At the DFT (r2SCAN) level, ZnAg2Pd2 (I4/mmm) shows an ε2 at 3 eV excluding the intraband (Drude) term of 7.9 and an ε2 at 5 eV excluding the intraband (Drude) term of 4.6.
According to DFT (r2SCAN), ordered AgGa0.25Al1.75 (P-3m1) has an ε2 at 0.5 eV excluding the intraband (Drude) term of 171, an ε2 at 0.75 eV excluding the intraband (Drude) term of 107, an ε2 at 1 eV excluding the intraband (Drude) term of 67, an ε2 at 1.25 eV excluding the intraband (Drude) term of 41, an ε2 at 1.5 eV excluding the intraband (Drude) term of 44 and an ε2 at 2 eV excluding the intraband (Drude) term of 23.
According to DFT (r2SCAN), Pt2PrB2C (I4/mmm) has an ε2 at 3 eV excluding the intraband (Drude) term of 13 and an ε2 at 5 eV excluding the intraband (Drude) term of 7.2.
At the DFT (r2SCAN) level, Ga4MgSr2Ge3 (P-4m2) shows an ε2 at 0.5 eV excluding the intraband (Drude) term of 83, an ε2 at 0.75 eV excluding the intraband (Drude) term of 37, an ε2 at 1 eV excluding the intraband (Drude) term of 23, an ε2 at 1.25 eV excluding the intraband (Drude) term of 23, an ε2 at 1.5 eV excluding the intraband (Drude) term of 30 and an ε2 at 2 eV excluding the intraband (Drude) term of 29.
According to DFT (r2SCAN), ZnNa2F5 (Immm) has an ε2 at 3 eV excluding the intraband (Drude) term of 1.8 and an ε2 at 5 eV excluding the intraband (Drude) term of 0.01.
At the DFT (r2SCAN) level, Au2Pt4Pd (Cmmm) shows an ε2 at 3 eV excluding the intraband (Drude) term of 11 and an ε2 at 5 eV excluding the intraband (Drude) term of 4.8.
According to DFT (r2SCAN), Ga2Au6Ag (Amm2) has an ε2 at 3 eV excluding the intraband (Drude) term of 8.0 and an ε2 at 5 eV excluding the intraband (Drude) term of 5.2.
At the DFT (r2SCAN) level, BiPd5 (Cmme) shows an ε2 at 3 eV excluding the intraband (Drude) term of 10 and an ε2 at 5 eV excluding the intraband (Drude) term of 6.4.
At the DFT (r2SCAN) level, AgY3 (Immm) shows an ε2 at 0.5 eV excluding the intraband (Drude) term of 69, an ε2 at 0.75 eV excluding the intraband (Drude) term of 46, an ε2 at 1 eV excluding the intraband (Drude) term of 25, an ε2 at 1.25 eV excluding the intraband (Drude) term of 18, an ε2 at 1.5 eV excluding the intraband (Drude) term of 14 and an ε2 at 2 eV excluding the intraband (Drude) term of 13.
At the DFT (r2SCAN) level, RhMg3Sr (P2_1/m) shows an ε2 at 0.5 eV excluding the intraband (Drude) term of 76, an ε2 at 0.75 eV excluding the intraband (Drude) term of 51, an ε2 at 1 eV excluding the intraband (Drude) term of 35, an ε2 at 1.25 eV excluding the intraband (Drude) term of 26, an ε2 at 1.5 eV excluding the intraband (Drude) term of 17 and an ε2 at 2 eV excluding the intraband (Drude) term of 10.
At the DFT (r2SCAN) level, Au6Ca2Ge (P-3m1) shows an ε2 at 0.5 eV excluding the intraband (Drude) term of 58, an ε2 at 0.75 eV excluding the intraband (Drude) term of 46, an ε2 at 1 eV excluding the intraband (Drude) term of 42, an ε2 at 1.25 eV excluding the intraband (Drude) term of 39, an ε2 at 1.5 eV excluding the intraband (Drude) term of 25 and an ε2 at 2 eV excluding the intraband (Drude) term of 19.
According to DFT (r2SCAN), AgBa4P (P4/mmm) has an ε2 at 3 eV excluding the intraband (Drude) term of 9.7 and an ε2 at 5 eV excluding the intraband (Drude) term of 4.4.
According to DFT (r2SCAN), AuNdAs2 (Pnma) has an ε2 at 3 eV excluding the intraband (Drude) term of 18 and an ε2 at 5 eV excluding the intraband (Drude) term of 9.1.
At the r2SCAN+rVV10 level, SnGaBa2N (P2_1/m) shows an ε2 at 3 eV excluding the intraband (Drude) term of 7.1 and an ε2 at 5 eV excluding the intraband (Drude) term of 6.4.
At the DFT (r2SCAN) level, Al2Co (P-62m) shows an ε2 at 0.5 eV excluding the intraband (Drude) term of 74, an ε2 at 0.75 eV excluding the intraband (Drude) term of 39, an ε2 at 1 eV excluding the intraband (Drude) term of 23, an ε2 at 1.25 eV excluding the intraband (Drude) term of 19, an ε2 at 1.5 eV excluding the intraband (Drude) term of 16 and an ε2 at 2 eV excluding the intraband (Drude) term of 15.
At the DFT (r2SCAN) level, Y8C4O3 (C2/m) shows an ε2 at 3 eV excluding the intraband (Drude) term of 5.3 and an ε2 at 5 eV excluding the intraband (Drude) term of 4.8.
At the DFT (r2SCAN) level, NbPd2Pt5 (I4/mmm) shows an ε2 at 3 eV excluding the intraband (Drude) term of 19 and an ε2 at 5 eV excluding the intraband (Drude) term of 5.5.
According to DFT (r2SCAN), OsYPO (P4/nmm) has an ε2 at 0.5 eV excluding the intraband (Drude) term of 3.6, an ε2 at 0.75 eV excluding the intraband (Drude) term of 3.2, an ε2 at 1 eV excluding the intraband (Drude) term of 4.0, an ε2 at 1.25 eV excluding the intraband (Drude) term of 3.9, an ε2 at 1.5 eV excluding the intraband (Drude) term of 3.8 and an ε2 at 2 eV excluding the intraband (Drude) term of 11.
According to DFT (r2SCAN), Bi4Ti3Y (Fmmm) has an ε2 at 3 eV excluding the intraband (Drude) term of 16 and an ε2 at 5 eV excluding the intraband (Drude) term of 10.
According to DFT (r2SCAN), AlPtLa (Pnma) has an ε2 at 0.5 eV excluding the intraband (Drude) term of 60, an ε2 at 0.75 eV excluding the intraband (Drude) term of 54, an ε2 at 1 eV excluding the intraband (Drude) term of 47, an ε2 at 1.25 eV excluding the intraband (Drude) term of 39, an ε2 at 1.5 eV excluding the intraband (Drude) term of 27 and an ε2 at 2 eV excluding the intraband (Drude) term of 16.
At the DFT (r2SCAN) level, PdAuO2 (P63/mmc) shows an ε2 at 0.5 eV excluding the intraband (Drude) term of 18, an ε2 at 0.75 eV excluding the intraband (Drude) term of 26, an ε2 at 1 eV excluding the intraband (Drude) term of 20, an ε2 at 1.25 eV excluding the intraband (Drude) term of 12, an ε2 at 1.5 eV excluding the intraband (Drude) term of 7.9 and an ε2 at 2 eV excluding the intraband (Drude) term of 5.4.
According to DFT (r2SCAN), Ni2Dy5Sb (I4/mcm) has an ε2 at 0.5 eV excluding the intraband (Drude) term of 67, an ε2 at 0.75 eV excluding the intraband (Drude) term of 49, an ε2 at 1 eV excluding the intraband (Drude) term of 35, an ε2 at 1.25 eV excluding the intraband (Drude) term of 27, an ε2 at 1.5 eV excluding the intraband (Drude) term of 23 and an ε2 at 2 eV excluding the intraband (Drude) term of 16.
At the DFT (r2SCAN) level, Ag4MgY (C2/m) shows an ε2 at 3 eV excluding the intraband (Drude) term of 8.9 and an ε2 at 5 eV excluding the intraband (Drude) term of 4.9.
At the DFT (r2SCAN) level, AuCuMgSc (F-43m) shows an ε2 at 3 eV excluding the intraband (Drude) term of 8.0 and an ε2 at 5 eV excluding the intraband (Drude) term of 7.3.